* low-density amorphous InGaZnO$_{4}$ (4.75 g/cm³), O atom (bonded to 1 In, 1 Ga and 1 Zn; 2.78 Å from the defect) at interstitial H (charge -1; as H on metal; nearest metals In at 1.8 Å, Ga at 2.8 Å, In at 3.1 Å, In at 3.1 Å and Zn at 3.2 Å): DFT (r2SCAN) (remark: such values missed their lab check; a learned potential made the glass; usually not the lowest form at this charge) nuclear quadrupole coupling constant C_Q of ¹⁷O 5.21 MHz, EFG asymmetry parameter η 0.32